DFT results

Task: estimate the TASK on r2SCAN geometries result for F-43m GaAs containing 3.4×10²⁰ cm⁻³ of Mg_Ga defects (1.56% of Ga sites) (neutral dopants on a regular lattice, r2SCAN cell of the dopant-free crystal, SOC off) (remark: not checked against measurements).
Answer: shift of the valence band edge on doping (aligned at the host's cores) 0.036 eV, spectral weight kept by the valence band edge 98 %, share of the valence band edge on Mg 0.2 %, shift of the conduction band edge on doping (aligned at the host's cores) 0.036 eV, spectral weight kept by the conduction band edge 96 % and share of the conduction band edge on Mg 0.0 %

Q: What does TASK on r2SCAN geometries give for SnO2 (P42/mnm) doped on the Sn site at an atomic ratio Bi/(Bi+Sn) of 6.25% (1.7×10²¹ cm⁻³) (neutral dopants on a regular lattice, r2SCAN cell of the dopant-free crystal, SOC off) (remark: not checked against measurements; its carriers are neither clearly free nor bound)?
A: The shift of the valence band edge on doping (aligned at the host's cores) is -0.026 eV, the spectral weight kept by the valence band edge is 99 %, the share of the valence band edge on Bi is 0.0 % and the spin splitting of the valence band edge (minority minus majority) is 0.042 eV.

Task: estimate the LAK on r2SCAN geometries result for F-43m GaAs containing 8.1×10²⁰ cm⁻³ of O_As defects (3.7% of As sites) (neutral dopants on a regular lattice, r2SCAN cell of the dopant-free crystal, SOC off) (remark: not checked against measurements).
Answer: shift of the valence band edge on doping (aligned at the host's cores) -0.069 eV, spectral weight kept by the valence band edge 92 % and share of the valence band edge on O 0.9 %

Q: What does LAK on r2SCAN geometries give for 4H-SiC (P63mc) with Ga on 2.78% of the Si sites (1.3×10²¹ cm⁻³) (periodic array of neutral dopants, site beside 4 C (hexagonal), at the undoped r2SCAN lattice, site symmetry 3m, no spin-orbit coupling) (remark: not checked against measurements; another form is close in energy, and other methods may prefer it)?
A: The shift of the valence band edge on doping (aligned at the host's cores) is 0.171 eV, the spectral weight kept by the valence band edge is 78 %, the share of the valence band edge on Ga is 6.0 %, the shift of the conduction band edge on doping (aligned at the host's cores) is 0.092 eV, the spectral weight kept by the conduction band edge is 98 % and the share of the conduction band edge on Ga is 0.9 %.

Task: estimate the r²SCAN result for 1.85 at.% B-substituted Ge (Fd-3m, impurity density 8.1×10²⁰ cm⁻³) (periodic charge-neutral doping, pristine r2SCAN lattice constants, SOC not included, using the L-valley conduction band edge) (remark: not checked against measurements).
Answer: shift of the valence band edge on doping (aligned at the host's cores) 0.054 eV, spectral weight kept by the valence band edge 99 %, share of the valence band edge on B 1.4 %, shift of the conduction band edge on doping (aligned at the host's cores) 0.023 eV, spectral weight kept by the conduction band edge 99 % and share of the conduction band edge on B 1.6 %

Q: What does TASK on r2SCAN geometries give for 4H-SiC (P63mc) with a substitutional Sb concentration of 1.0×10²¹/cm³ (2.08% of C lattice sites) (neutral dopants periodically arranged on hexagonal sites (4 Si neighbors, symmetry 3m), undoped lattice constants from r2SCAN, SOC omitted) (remark: not checked against measurements; another form is close in energy, and other methods may prefer it)?
A: The shift of the valence band edge on doping (aligned at the host's cores) is 0.290 eV, the spectral weight kept by the valence band edge is 60 %, the share of the valence band edge on Sb is 22 %, the shift of the conduction band edge on doping (aligned at the host's cores) is -0.131 eV, the spectral weight kept by the conduction band edge is 97 % and the share of the conduction band edge on Sb is 3.6 %.

Q: What does LAK on r2SCAN geometries give for crystalline Si3Ge (P-4m2) with 2.5×10²⁰ cm⁻³ of Sn impurities at 0.694% Si-site occupancy (ordered alloy, periodic array of neutral dopants, site beside 2 Si and 2 Ge, at the undoped r2SCAN lattice, site symmetry mm2, no spin-orbit coupling) (remark: not checked against measurements; another form is close in energy, and other methods may prefer it)?
A: The shift of the valence band edge on doping (aligned at the host's cores) is 0.015 eV, the spectral weight kept by the valence band edge is 98 %, the share of the valence band edge on Sn is 1.7 %, the shift of the conduction band edge on doping (aligned at the host's cores) is 0.000 eV, the spectral weight kept by the conduction band edge is 100 % and the share of the conduction band edge on Sn is 0.6 %.

Task: estimate the r²SCAN result for 4H-SiC (P63mc) with Al on 6.25% of the C sites (3.0×10²¹ cm⁻³) (periodic array of neutral dopants, site beside 4 Si (hexagonal), at the undoped r2SCAN lattice, site symmetry 3m, no spin-orbit coupling) (remark: not checked against measurements; another form is close in energy, and other methods may prefer it).
Answer: shift of the valence band edge on doping (aligned at the host's cores) -0.275 eV, spectral weight kept by the valence band edge 70 %, share of the valence band edge on Al 0.3 % and spin splitting of the valence band edge (minority minus majority) 0.002 eV

Task: estimate the TASK on r2SCAN geometries result for β-Ga2O3 (C2/m) with substitutional Hf_Ga at a concentration of 1.6×10²¹ cm⁻³ (4.17% of Ga sites) (charge-neutral periodic doping, site bonded to 6 oxygen atoms, cell fixed to the undoped r2SCAN lattice, dopant site symmetry m, no spin-orbit interaction) (remark: not checked against measurements).
Answer: shift of the valence band edge on doping (aligned at the host's cores) -0.071 eV, spectral weight kept by the valence band edge 94 %, share of the valence band edge on Hf 0.0 %, shift of the conduction band edge on doping (aligned at the host's cores) 0.004 eV, spectral weight kept by the conduction band edge 97 % and share of the conduction band edge on Hf 0.9 %

Q: What does r²SCAN give for InAs (F-43m) with Bi on 3.12% of the As sites (5.6×10²⁰ cm⁻³) (periodic array of neutral dopants, at the undoped r2SCAN+rVV10 lattice, no spin-orbit coupling) (remark: not checked against measurements)?
A: The shift of the valence band edge on doping (aligned at the host's cores) is 0.064 eV, the spectral weight kept by the valence band edge is 95 %, the share of the valence band edge on Bi is 6.5 %, the shift of the conduction band edge on doping (aligned at the host's cores) is 0.021 eV, the spectral weight kept by the conduction band edge is 99 % and the share of the conduction band edge on Bi is 1.0 %.

Q: What does r²SCAN give for Si (Fd-3m) with Sb on 3.12% of the Si sites (1.5×10²¹ cm⁻³) (periodic array of neutral dopants, at the undoped r2SCAN lattice, no spin-orbit coupling) (remark: not checked against measurements)?
A: The shift of the valence band edge on doping (aligned at the host's cores) is -0.080 eV, the spectral weight kept by the valence band edge is 99 %, the share of the valence band edge on Sb is 6.4 %, the shift of the conduction band edge on doping (aligned at the host's cores) is -0.113 eV, the spectral weight kept by the conduction band edge is 96 % and the share of the conduction band edge on Sb is 9.0 %.

Task: estimate the TASK on r2SCAN geometries result for ZnO (P63mc) with Zr on 1.39% of the Zn sites (5.9×10²⁰ cm⁻³) (periodic array of neutral dopants, at the undoped r2SCAN lattice, no spin-orbit coupling) (remark: not checked against measurements).
Answer: shift of the valence band edge on doping (aligned at the host's cores) -0.005 eV, spectral weight kept by the valence band edge 92 %, share of the valence band edge on Zr 0.0 %, shift of the conduction band edge on doping (aligned at the host's cores) -0.063 eV, spectral weight kept by the conduction band edge 98 % and share of the conduction band edge on Zr 0.6 %